Computed values

Q: What does DFT-HSE06 give for a lattice vacancy (Va_Ge) in alpha-Ge (total magnetization (μB): 2 for q = -2, 1 for q = -3) (remark: the spin is unsure; such values missed their lab check)?
A: The free-to-bound emission linewidth at 0 K (electron capture in charge state -2) is 0.07 eV and the spectral width of the emission at T = 0 K (h⁺ capture, initial q = -3) is 0.05 eV.

Q: What does DFT-r2SCAN give for an interstitial titanium atom (Ti_i) in 4H-SiC (total magnetization (μB): 3 for q = +1, 2 for q = 0) (remark: the spin is unsure; such values missed their lab check)?
A: The spectral width of the emission at T = 0 K (h⁺ capture, initial q = 0) is 0.34 eV.

Q: What does HISS give for Re on Zr's site in monoclinic ZrO2 (P21/c) (net spin 2 μB at charge -1 and 1 μB at charge -2, in a metastable form at charge -1) (remark: one charge is never the lowest (negative U); the spin is unsure; a lower electronic state was found; the host also self-traps holes; such values missed their lab check)?
A: The spectral width of the emission at T = 0 K (h⁺ capture, initial q = -2) is 0.46 eV.

Q: What does DFT-r2SCAN give for an interstitial silver atom (Ag_i) in monoclinic HfO2 (total magnetization (μB): 1 for q = 0, 0 for q = -1) (remark: one charge is never the lowest (negative U); the host also self-traps holes; such values missed their lab check)?
A: The spectral width of the emission at T = 0 K (h⁺ capture, initial q = -1) is 0.47 eV.

Q: What does DD-r2SCAN give for a nickel substitutional on gallium (Ni_Ga) in wurtzite GaN (P6_3mc, #186) (total magnetization (μB): 3 for q = 0, 2 for q = -1) (remark: such values missed their lab check)?
A: The free-to-bound emission linewidth at 0 K (electron capture in charge state 0) is 0.46 eV and the spectral width of the emission at T = 0 K (h⁺ capture, initial q = -1) is 0.44 eV.

Task: estimate the DFT-HSE06 result for a carbon–vacancy defect pair (C_Si–Va_Si) in zincblende Si0.5Ge0.5 (F-43m, #216) (atomically ordered alloy, net magnetization 1 μB/cell (q = -1), 0 μB/cell (q = -2)) (remark: the spin is unsure; the same atoms are lower as another defect; a lower electronic state was found; such values missed their lab check).
Answer: free-to-bound emission linewidth at 0 K (electron capture in charge state -1) 0.10 eV and spectral width of the emission at T = 0 K (h⁺ capture, initial q = -2) 0.09 eV

Q: What does DFT-HSE06 give for an interstitial magnesium atom (Mg_i) in diamond cubic Si (total magnetization (μB): 0 for q = +2, 1 for q = +1) (remark: depends on the cell's size; such values missed their lab check)?
A: The free-to-bound emission linewidth at 0 K (electron capture in charge state +2) is 0.03 eV and the spectral width of the emission at T = 0 K (h⁺ capture, initial q = +1) is 0.03 eV.

Q: What does HISS give for a silicon–vacancy defect pair (Si_Ga–Va_O) in InGaZnO4 (P2/m, #10) (cation-ordered model, O sublattice site surrounded by 2 Ga + 2 Zn at 1.99 Å on average, spin moment 1 μB at charge +2 and 0 μB at charge +1, higher-energy local minimum at charge +2) (remark: one charge is never the lowest (negative U); the pair isn't bound at some charges; such values missed their lab check)?
A: The spectral width of the emission at T = 0 K (h⁺ capture, initial q = +1) is 0.48 eV.